r²SCAN-D4//ωB97X-D3(BJ) predicts that the gas-phase dissociation In(NH2)(NHtBu)2 → In(NHtBu)2 + NH2 (remark: not checked against measurements) has a D_0 of 2.71 eV.

B2GP-PLYP-D3(BJ)//ωB97X-D3(BJ) predicts that the gas-phase dissociation V(NtBu)I3 → V(NtBu)I2 + I (remark: not checked against measurements; the double hybrid and the other functionals disagree; spin-contaminated) has a D_0 of 3.92 eV.

CCSD(T)//ωB97X-D3(BJ) predicts that the gas-phase dissociation IrCp(N2) → IrCp + N2 (remark: not checked against measurements) has a D_0 of 1.46 eV.

PBE0-D3(BJ)//ωB97X-D3(BJ) gives the gas-phase dissociation La(NH2)(NEtMe)2 → La(NEtMe)2 + NH2 (remark: not checked against measurements) a D_0 of 3.89 eV.